Simulation summary

With r2SCAN+rVV10, we obtain for Tl2BiNpS4 (P2/m, no. 10) a formation energy of -1.0 eV/atom.
Calculations on V3Al (P2_1/m, no. 11) with r²SCAN yield a formation energy of -0.2 eV/atom.
With r²SCAN, we obtain for PbCrOsO6 (P312) a formation energy of -1.5 eV/atom.
With r2SCAN+rVV10, we obtain for MgSb2Te4 (C2/m, no. 12) a formation energy of -0.3 eV/atom.
Calculations on CaLaMg2Au4 (P4/mmm, no. 123) with r²SCAN yield a formation energy of -0.7 eV/atom.
With r²SCAN, we obtain for SrCu9Si4 (I4/mcm, no. 140) a formation energy of -0.2 eV/atom.
With r2SCAN+rVV10, we obtain for C12H12AgN3O5 (P-1, no. 2) a formation energy of -0.2 eV/atom.
Calculations on SrLa2YFe (P4/mmm, no. 123) with r²SCAN yield a formation energy of 0.2 eV/atom.
Calculations on SrAg4Ga2 (P4_2/mnm, no. 136) with r²SCAN yield a formation energy of -0.2 eV/atom.
With r²SCAN, we obtain for Cr6RuSi (Pm-3, no. 200) a formation energy of 0.0 eV/atom.
With r²SCAN, we obtain for Ni9SnSi2 (P4/mmm) a formation energy of -0.3 eV/atom.
Calculations on LiBaLaTeO6 (F-43m, no. 216) with r²SCAN yield a formation energy of -2.5 eV/atom.
With r2SCAN+rVV10, we obtain for Ce2PbAt2 (P-3m1, no. 164) a formation energy of -1.1 eV/atom.
With r2SCAN+rVV10, we obtain for C28H32ClCuN8S4 (I-4, no. 82) a formation energy of -0.1 eV/atom.
Calculations on orthorhombic Li3AlF6 with r²SCAN yield a formation energy of -3.5 eV/atom. Experiment gives it a formation enthalpy of -3383.6 kJ/mol (298 K).
Calculations on MgMnCm2O6 (P21/c) with r2SCAN+U yield a formation energy of -3.1 eV/atom.
With r²SCAN, we obtain for Zn2GeSiN4 (I-42m, no. 121) a formation energy of -0.6 eV/atom.
With r²SCAN, we obtain for Sc4Rh2Pd (R-3m, no. 166) a formation energy of -0.9 eV/atom.
With r²SCAN, we obtain for Zn4Ga2Al3 (P3m1, no. 156) a formation energy of 0.1 eV/atom.
Calculations on K2PaF6 (P4_2/mnm, no. 136) with r²SCAN yield a formation energy of -3.7 eV/atom.
Calculations on MgBeB14 (Imma, no. 74) with r²SCAN yield a formation energy of -0.2 eV/atom.
Calculations on VAuGa2 (P4/mmm, no. 123) with r²SCAN yield a formation energy of -0.2 eV/atom.
Calculations on Pd4GaBi (Pmna) with r²SCAN yield a formation energy of -0.4 eV/atom.
Calculations on C10H10Cl4N4Zn (C2/c, no. 15) with r2SCAN+rVV10 yield a formation energy of -0.3 eV/atom.